We ran DFT-HSE06 on an added C atom (bonded to 3 O at 1.24 to 1.32 Å; 1.6 Å into the amorphous InGaZn4O7 from the interface) at C on O's site with added H (charge +7; 2.8 Å into the amorphous InGaZn4O7 from the interface) in a stack of non-crystalline Al2O3 layer over a non-crystalline InGaZn4O7 underlayer (remark: one small model of the interface; includes a wider rearrangement of the stack; an unsure alignment; atoms move off their sites) and found that its q_C (IAO, ground state) is 0.71 e. When a C atom (bonded to 4 Si at 1.87 to 1.90 Å; 2.4 Å from the defect's centre; 3.3 Å into the 4H-SiC from the interface at the C face (000-1) of 4H-SiC) at interstitial H (charge 0; spin moment 1 μB; 2.1 Å into the 4H-SiC from the interface at the C face (000-1) of 4H-SiC) in a stack of nitrided SiO2 on the polar faces of 4H-SiC is calculated with DFT-HSE06 (remark: one small model of the interface), the q_C (IAO, ground state) is -1.07 e.